When AgSbSe₂ in I4₁/amd, No. 141 is calculated with DFT (r2SCAN), the formation energy is -0.2 eV/atom. When AgSbSe2 (Fm-3m) is measured, the formation enthalpy is -91 kJ/mol (298 K, EMF).
We ran r2SCAN+rVV10 on Hg₂Rb₂CsBr₇ in I4/mmm, No. 139 and found that its formation energy is -1.3 eV/atom.
We ran r2SCAN+rVV10 on C₈H₁₈Br₄Si₂ in P1̄, No. 2 and found that its formation energy is -0.3 eV/atom.
When OsN₅H₁₂OCl₃ in I4mm, No. 107 is calculated with r2SCAN+rVV10, the formation energy is -0.6 eV/atom.
We ran DFT (r2SCAN) on Ga₂Au₃Ca₃ in Cmcm, No. 63 and found that its formation energy is -0.8 eV/atom.
We ran DFT (r2SCAN) on KEuCu2F8 in I422 and found that its formation energy is -2.8 eV/atom.
We ran DFT (r2SCAN) on TlLu₃N in Pm3̄m, No. 221 and found that its formation energy is -1.1 eV/atom.
We ran DFT (r2SCAN) on AgPbSbS3 in P21/c and found that its formation energy is -0.4 eV/atom.
When NaKSe₅ in Cm, No. 8 is calculated with r2SCAN+rVV10, the formation energy is -0.6 eV/atom.
We ran DFT (r2SCAN) on B19 PdTi in Pmma, No. 51 and found that its formation energy is -0.6 eV/atom.
We ran r2SCAN+rVV10 on CdBiTlCl₆ in P3̄1c, No. 163 and found that its formation energy is -1.3 eV/atom.
We ran DFT (r2SCAN) on K₂ZnS₂O₈ in P2₁/c, No. 14 and found that its formation energy is -1.8 eV/atom.
When NpNaK₂O₅ in Immm, No. 71 is calculated with DFT (r2SCAN), the formation energy is -2.3 eV/atom.
We ran r2SCAN+rVV10 on PrLaNa₂S₄ in P2/m, No. 10 and found that its formation energy is -2.1 eV/atom.
We ran DFT (r2SCAN) on GaCu₂AgSe₄ in Pmn2₁, No. 31 and found that its formation energy is -0.3 eV/atom.
When Ga₂Ni₁₅Y₂ in R3̄m, No. 166 is calculated with DFT (r2SCAN), the formation energy is -0.2 eV/atom.
When Pu₃AgK₄O₁₂ in Im3̄m, No. 229 is calculated with DFT (r2SCAN), the formation energy is -2.3 eV/atom.
We ran DFT (r2SCAN) on Zn₂Au₂Ca₃As₄ in P3̄m1, No. 164 and found that its formation energy is -0.9 eV/atom.
We ran DFT (r2SCAN) on ZnNa₂O₂ in P2₁/c, No. 14 and found that its formation energy is -1.5 eV/atom. In experiments on ZnNa2O2 (phase not stated), the formation enthalpy is -188 kcal/mol (298 K).
When Mn₂Li₁₄S₉ in P3̄, No. 147 is calculated with DFT (r2SCAN), the formation energy is -1.4 eV/atom.
When Zr4Rh12P in Im-3m is calculated with DFT (r2SCAN), the formation energy is -0.8 eV/atom.
When Ti7Zn3 in C2/m is calculated with DFT (r2SCAN), the formation energy is -0.1 eV/atom.
We ran r2SCAN+U on CaLaMo2O8 in I-4 and found that its formation energy is -2.7 eV/atom.
We ran DFT (r2SCAN) on Hf2Ta3Si4 in P21/c and found that its formation energy is -0.8 eV/atom.
We ran r2SCAN+rVV10 on PuTh₂Se₃ in P3̄m1, No. 164 and found that its formation energy is -1.8 eV/atom.
We ran DFT (r2SCAN) on Mg13Al16 in I-43m and found that its formation energy is 0.0 eV/atom.
When Y₆As₂Te₃S in C2/m, No. 12 is calculated with r2SCAN+rVV10, the formation energy is -1.8 eV/atom.
We ran DFT (r2SCAN) on V2Pt9Au in P4/mmm and found that its formation energy is -0.4 eV/atom.
We ran DFT (r2SCAN) on VTa₄B₆ in Cmmm, No. 65 and found that its formation energy is -0.8 eV/atom.
When CdPt₆Zr in P4/mmm, No. 123 is calculated with DFT (r2SCAN), the formation energy is -0.7 eV/atom.
When AlZnV₂ in P4/mmm, No. 123 is calculated with DFT (r2SCAN), the formation energy is -0.3 eV/atom.
We ran DFT (r2SCAN) on CsCl-type ZnRh and found that its formation energy is -0.4 eV/atom.